Simulation summary

| formula | case | functional | remark | result |
|---|---|---|---|---|
| ZnO:F (P6_3mc, N_F = 5.9×10²⁰ cm⁻³, substitutional on 1.39% of the O sublattice) | periodic charge-neutral doping, pristine r2SCAN lattice constants, SOC not included | TASK on r2SCAN geometries | the same calculation in HSE06 missed its lab check | Burstein–Moss shift of the undoped host at the same electron concentration in the rigid-band approximation 0.882 eV; m*$_{e}$,opt of the undoped host in the RBA at matched carrier density 0.398 m₀; unscreened ħω_p (undoped host, rigid bands, same electron concentration) 1.43 eV |
| Be-substituted InAs (F-43m, 3.7% Be occupancy on the In site, 6.6×10²⁰ cm⁻³) | regular array of uncharged dopant atoms, r2SCAN+rVV10-optimized cell of the undoped host, spin-orbit effects omitted | LAK on r2SCAN geometries | the same calculation in HSE06 missed its lab check | shift of the absorption edge to higher energy 0.396 eV; hole effective mass from the plasma frequency 0.507 m₀; intraband plasma frequency 1.34 eV |